According to r²SCAN, intermetallic Nb₂Ru (001) [I4/mmm] (4.8-Å-thick slab) has a DOS near EF (about ±0.2 eV) of 1.302 states/eV per atom.

According to HISS, YPd2Si [P63/mmc] has a DOS near EF (about ±0.2 eV) of 0.337 states/eV per atom.

At the PBEsol level, a (001)-cut slab of intermetallic FeRh₂Al₈ (≈11-Å-thick layer with the outermost Al substituted by In, indices in the ordered crystal's lattice basis) shows a DOS near EF (about ±0.2 eV) of 0.374 states/eV per atom.

At the PBEsol level, intermetallic WCo₃ (100) [Pmmn] (8.1-Å-thick slab) shows a DOS near EF (about ±0.2 eV) of 1.058 states/eV per atom, a spin polarization near the Fermi level of -44.59 % and a largest atomic spin magnetic moment of 0.925 Bohr magnetons.

According to PBEsol, intermetallic HfPtPd₂ [I4/mmm] has a DOS near EF (about ±0.2 eV) of 0.406 states/eV per atom, an average band velocity magnitude at EF of 4.405 10⁵ m/s, a VRH shear modulus G of 89.85 GPa, a Hill Young's modulus EH of 236.6 GPa, an elastic constant C11 of 292.8 GPa and an elastic constant C12 of 182.6 GPa.

According to PBEsol, the (001) surface of CdO [Fm-3m] (21.2 Å film) has a DOS near EF (about ±0.2 eV) of 0.235 states/eV per atom.

According to SOGGA, the (100) surface of Rh2Pd [I4/mmm] (8.1 Å film) has a DOS near EF (about ±0.2 eV) of 1.897 states/eV per atom.

At the r²SCAN level, the (100) facet of lanthanum tin oxide LaSnO [P4/nmm] (10.1-Å-thick slab) (remark: doubtful) shows a DOS near EF (about ±0.2 eV) of 0.231 states/eV per atom.

According to LDA, intermetallic Ag₅Sn [Cmmm] has a DOS near EF (about ±0.2 eV) of 0.296 states/eV per atom.

At the MS-PBEl level, intermetallic MgNi₂Ga (110) [P4/mmm] (4.1-Å-thick slab) (remark: doubtful) shows a DOS near EF (about ±0.2 eV) of 0.785 states/eV per atom.

At the AM05 level, intermetallic TiNi₂Cu [Pmmn] shows a DOS near EF (about ±0.2 eV) of 0.548 states/eV per atom.

At the PBEsol level, a (110)-cut slab of manganese arsenide Mn₂As (ca. 8 Å thick, outermost manganese exchanged for cobalt) (remark: doubtful) shows a DOS near EF (about ±0.2 eV) of 0.903 states/eV per atom, a spin polarization near the Fermi level of -5.49 % and a largest atomic spin magnetic moment of 2.411 Bohr magnetons.

According to PBEsol, Ta₂NbCN₂ (11-20) [P3m1] (8.9-Å-thick slab) has a DOS near EF (about ±0.2 eV) of 0.496 states/eV per atom.

At the TM level, a (10-10)-cut slab of intermetallic Hf₂Ni₄ZnIn (ca. 7 Å thick, outermost nickel exchanged for platinum) shows a DOS near EF (about ±0.2 eV) of 0.748 states/eV per atom.

According to r²SCAN, intermetallic BaRh₂In (11-20) [R-3m] (9.2-Å-thick slab) has a DOS near EF (about ±0.2 eV) of 0.592 states/eV per atom.

According to r2SCAN+SOC, intermetallic Sr₂Au₃Ag [Cm] has a DOS near EF (about ±0.2 eV) of 0.304 states/eV per atom.

At the PBEsol level, the (100) surface of Mo2BC [Cmcm] (7.7 Å film) shows a DOS near EF (about ±0.2 eV) of 0.567 states/eV per atom.

At the HSEsol level, intermetallic Mn₂Ni₄Zn₃ (110) [C2/m] (9.9-Å-thick slab) shows a DOS near EF (about ±0.2 eV) of 0.298 states/eV per atom, a spin polarization near the Fermi level of -17.34 % and a largest atomic spin magnetic moment of 4.250 Bohr magnetons.

At the HSE06 level, intermetallic VRh₂Ga [P4/mmm] shows a DOS near EF (about ±0.2 eV) of 0.492 states/eV per atom and an average band velocity magnitude at EF of 5.961 10⁵ m/s.

At the HSE06 level, the (100) surface of NbW8 [I4/mmm] (14.3 Å film) shows a DOS near EF (about ±0.2 eV) of 0.530 states/eV per atom.

According to BEEF-vdW, Ti₂Ni₂GeSi (010) [Pmc2₁] (14.0-Å-thick slab) has a DOS near EF (about ±0.2 eV) of 0.683 states/eV per atom.

According to HSE03, intermetallic ZrCd₃ [Pm-3m] has a DOS near EF (about ±0.2 eV) of 0.720 states/eV per atom and an average band velocity magnitude at EF of 4.438 10⁵ m/s.

According to PBEsol, intermetallic Sc₂NiIn (110) [P4/mmm] (6.7-Å-thick slab) (remark: doubtful) has a DOS near EF (about ±0.2 eV) of 0.800 states/eV per atom.

According to HSE06, the (11-20) surface of Ti4C2SbP [P-6m2] (4.8 Å film) has a DOS near EF (about ±0.2 eV) of 0.263 states/eV per atom.